{"formula": "Hf3TiC2N2", "sg": "P4mm", "xc": "GGA-PBEsol", "density of states within about 0.2 eV of the Fermi level [states/eV per atom]": 0.247}
{"formula": "ordered Ti₀.₅Zr₀.₅Te₂", "sg": "P2/m, No. 10", "xc": "rev-vdW-DF2", "mean spacing of the layers [Å]": 6.577}